Computed values

We ran r2SCAN+rVV10 with HSE06 band edges on LaAlO₃ (10-14) (R-3c) covered by PbTi₃O₇ (100) (P2₁/m) and found that its VBO (PbTi₃O₇ relative to LaAlO₃) is 0.727 eV and its CBO (PbTi₃O₇ relative to LaAlO₃) is -1.23 eV.